{"formula": "MgZr3Zn4", "sg": "I4/mmm", "xc": "r²SCAN", "interband ε_2 at 3 eV": 17, "interband ε_2 at 5 eV": 6.9}
{"formula": "monoclinic Sc6C2PS3", "sg": "C2/m", "xc": "r²SCAN", "interband ε_2 at 3 eV": 8.9, "interband ε_2 at 5 eV": 8.3}
{"formula": "orthorhombic LaNiAuAl5", "sg": "Imm2", "xc": "r²SCAN", "interband ε_2 at 3 eV": 17, "interband ε_2 at 5 eV": 7.6}
{"formula": "tetragonal Ta4CoP", "sg": "I422", "xc": "r²SCAN", "interband ε_2 at 3 eV": 17, "interband ε_2 at 5 eV": 12}
{"formula": "ScMgRh4Ga2", "sg": "P4/mmm", "xc": "r²SCAN", "interband ε_2 at 3 eV": 14, "interband ε_2 at 5 eV": 11}
{"formula": "hexagonal Ti4ZnAlC2", "sg": "P-6m2", "xc": "r²SCAN", "interband ε_2 at 0.5 eV": 33, "interband ε_2 at 0.75 eV": 25, "interband ε_2 at 1 eV": 31, "interband ε_2 at 1.25 eV": 24, "interband ε_2 at 1.5 eV": 20, "interband ε_2 at 2 eV": 13}
{"formula": "tetragonal ScPt5B", "sg": "P4/mmm", "xc": "r²SCAN", "interband ε_2 at 3 eV": 27, "interband ε_2 at 5 eV": 11}
{"formula": "Sc4C2SbSe", "sg": "P-6m2", "xc": "r²SCAN", "interband ε_2 at 0.5 eV": 7.5, "interband ε_2 at 0.75 eV": 33, "interband ε_2 at 1 eV": 11, "interband ε_2 at 1.25 eV": 9.3, "interband ε_2 at 1.5 eV": 11, "interband ε_2 at 2 eV": 12}
{"formula": "tetragonal VW2Al", "sg": "P4_2/mmc", "xc": "r²SCAN", "interband ε_2 at 0.5 eV": 80, "interband ε_2 at 0.75 eV": 60, "interband ε_2 at 1 eV": 48, "interband ε_2 at 1.25 eV": 42, "interband ε_2 at 1.5 eV": 39, "interband ε_2 at 2 eV": 28}
{"formula": "tetragonal Sr2Pd3AuSb4", "sg": "P-4m2", "xc": "r²SCAN", "interband ε_2 at 0.5 eV": 70, "interband ε_2 at 0.75 eV": 46, "interband ε_2 at 1 eV": 32, "interband ε_2 at 1.25 eV": 21, "interband ε_2 at 1.5 eV": 13, "interband ε_2 at 2 eV": 7.4}
{"formula": "tetragonal NbCo8", "sg": "I4/mmm", "xc": "r²SCAN", "interband ε_2 at 0.5 eV": 99, "interband ε_2 at 0.75 eV": 55, "interband ε_2 at 1 eV": 42, "interband ε_2 at 1.25 eV": 44, "interband ε_2 at 1.5 eV": 41, "interband ε_2 at 2 eV": 31}
{"formula": "orthorhombic Nd3Ni2Sn7", "sg": "Cmmm", "xc": "r²SCAN", "interband ε_2 at 0.5 eV": 72, "interband ε_2 at 0.75 eV": 54, "interband ε_2 at 1 eV": 44, "interband ε_2 at 1.25 eV": 37, "interband ε_2 at 1.5 eV": 31, "interband ε_2 at 2 eV": 21}